Calculations on alpha-boron oxide in P3_121 with HSEsol yield a net moment of 0.00 μB per atom.